formula & case & theory & remark & E$_{seg}$(9→6), negative = favourable [eV] \\
\hline
adsorbate-free Si(001)-(2×1) & neutral S atom on Si's site, 2.36 nm² cell & r2SCAN+rVV10 & this method missed its lab check; the dopant has lost some of that site's bonds; the reference's carrier lies at the surface, so it depends on that one's depth & -0.19 \\